Simulation summary

Calculations on SnW3Se8 in P-3m1 with rSCAN (remark: doubtful: it includes the strain energy of another functional's geometry) yield a mixing energy relative to SnSe2 and WSe2 in the P-3m1 structure of 121.0 meV per atom.